Task: estimate the r²SCAN result for UCoNi(110) surface (#74).
Answer: work function Φ 3.41 eV